Computed values

| crystal | space group | theory | bulk resistivity at room temperature [μΩ cm] |
|---|---|---|---|
| WMoRh2 | Pmmm | PBEsol | 7 |